Calculated properties

- Pb2MgI6 in No. 12: rVV10 formation energy -1.11 eV atom⁻¹